Simulation summary

| Crystal | Symmetry | System | measured | Functional | Remark | Result |
|---|---|---|---|---|---|---|
| TiWO₄ | Cmmm | (010) surface plane, 13.7 Å thick | - | GGA-PBEsol | - | specific surface energy 0.85 J/m² |
| LaHg | P4/mmm | Cd substituting for Hg, under +3% of biaxial strain in the (001) plane, 6.25% Cd | - | GGA-PBEsol | - | cell parameter a 3.957 angstrom; cell parameter along the c axis 3.669 angstrom; mean dopant-site bond length (CN = 14) 3.559 angstrom; per-atom volume change ΔV/V_0 0.327 % |
| NbVO₄ | P4̄2₁m | - | - | CHGNet 0.3.0 (machine-learned potential) | without LO-TO splitting | maximum zone-center phonon frequency (no LO-TO splitting) 728 cm^-1 |
| wurtzite MgTe | - | point defect I_Te, 1-in-18 doping, with -0.5% equibiaxial strain parallel to (0001) | undoped MgTe (β, wurtzite, P63mc): band gap 3.49 eV (direct) | GGA-PBE | - | theoretical largest energy gap near the Fermi level 2.260 eV; theoretical E_LUMO − E_HOMO 0.000 eV |
| Al₂Ga₃P₂As₃ | R3m | neutral point defect Ga_P (next to 4 Al), 30-atom cell, chemical potentials of the pure elements | - | SevenNet-0 (machine-learned potential) | - | formation energy E_f 2.22 eV |
| Pb₂Si | Imm2 | (010) surface plane, 20.8 Å thick | - | GGA-PBE | doubtful: the cells may differ in a second way, such as a distortion that only some of them made, so their differences needn't come from the stated change | mean NN distance 2.765 angstrom; distance between the top and bottom atomic planes of the slab 15.97 angstrom; minimum interatomic distance 2.358 angstrom |
| Ge₃SiO₈ | C2/m | point defect Bi_Ge (site 1 of 2), sublattice concentration 1/9 | - | rev-vdW-DF2 | doubtful | total spin moment m_s of the cell 0.925 μB |
| Ti₅Si₃ | P6₃/mcm | neutral point defect V_Si, 32 atoms/cell | - | GGA-PBEsol | - | D(E) averaged from about 0.4 eV below to about 0.4 eV above E_F 0.823 states/eV per atom |
| ZnGePAs | R3m | (112̄0) surface plane, 3.9 Å thick | - | LDA | - | ionization energy 5.56 eV |
| AlGaAs2 | Cm | neutral As vacancy (site 4 of 4), 36-atom cell, from the pure elements | - | r²SCAN | doubtful: it includes the strain energy of another functional's geometry | formation energy E_f 3.99 eV |
| ZrHf₃C₄ | Pmmm | neutral point defect V_Hf (site 1 of 2), 32 atoms/cell | - | GGA-PBEsol | - | D(E) averaged from about 0.4 eV below to about 0.4 eV above E_F 0.259 states/eV per atom |
| MnS₂ | Fd3̄m | (001) surface plane, 4.7 Å thick | - | GGA-PBEsol | - | work function φ 5.46 eV |
| In₃Ag₂ | - | (0001)-oriented film, ca. 12 Å thick, outermost indium exchanged for aluminum | - | r2SCAN+rVV10 | - | work function φ 4.45 eV |
| V₂Zr | I4₁/amd | point defect Hf_Zr, 25% Hf-doped, under -1.2% (001) epitaxial strain | - | vdW-DF2 | - | D(E) averaged from about 0.4 eV below to about 0.4 eV above E_F 1.877 states/eV per atom |
| Cu₄NaSO₃ | P3m1 | - | - | WC | doubtful: it includes the strain energy of another functional's geometry | E_mix (ref. NaCu₄S₄ and NaCu₄O₄, both P3̄m1) 47.59 meV per atom |
| NbCo2Al | P4/mmm | neutral Co-on-Nb antisite, 32-atom cell | - | GGA-PBEsol | - | D(E) averaged from about 0.4 eV below to about 0.4 eV above E_F 0.750 states/eV per atom |